Compound & Symmetry & System & Functional & Strain energy [meV per atom] & Axial stress under uniaxial loading (tensile positive) [GPa] \\
\hline
Pt3IrAl4 & R3 & -2% uniaxial strain along [0001] & PET-MAD-S 1.6 (machine-learned potential) & 3.581 & -4.108 \\